First-principles data

crystal	space group	case	functional	strain normal to the (0001) plane [%]
Te3As4	R-3m	-1.2% biaxial strain in the (0001) plane	r2SCAN+D3(BJ)	1.927
As8 Te3	R3̄m, #166	(0001) in-plane biaxial strain of -3%	r2SCAN+D3(BJ)	5.148